PET-MAD-S 1.6 (machine-learned potential) run on Rh2PtCu3 (Amm2), +4.5% shear strain between [100] and [010] finished: strain energy = 8.991 meV per atom, shearing stress (τ) = 4.960 GPa
DFT-PBEsol run on L12 SnPd₃ (Pm3̄m), +3% biaxial strain in the (110) plane finished: strain energy = 23.48 meV per atom, average in-plane stress (tensile positive) = 7.955 GPa
DFT-r2SCAN run on Al₃InPAs₃ (Pmm2), -3% uniaxial strain along [010] finished: strain energy = 7.728 meV per atom, longitudinal stress in uniaxial tension (+) or compression (−) = -3.552 GPa
PET-MAD-S 1.6 (machine-learned potential) run on alpha-gallium nitride, +3% biaxial strain in the (11-20) plane finished: strain energy = 24.38 meV per atom, average in-plane stress (tensile positive) = 11.11 GPa
PET-OMAD-S+D3(BJ) (machine-learned potential) run on BiN2F5 (Immm), +3.6% shear strain between [010] and [100] finished: strain energy = 0.261 meV per atom, shearing stress (τ) = 0.146 GPa
DFT-r2SCAN run on Al₂Ag₂SSe₃ (C2), +2.4% uniaxial strain along [100] finished: strain energy = 1.877 meV per atom, longitudinal stress in uniaxial tension (+) or compression (−) = 1.089 GPa
DFT-r2SCAN run on ScTlF₆ (R3̄), +1.2% uniaxial strain along [0001] finished: strain energy = 0.217 meV per atom, longitudinal stress in uniaxial tension (+) or compression (−) = 0.419 GPa
PET-OMat-S (machine-learned potential) run on AlGa₂PSb₂ (P3m1), +2% biaxial strain in the (10-10) plane, other dimensions held finished: strain energy = 8.161 meV per atom, average in-plane stress (tensile positive) = 2.329 GPa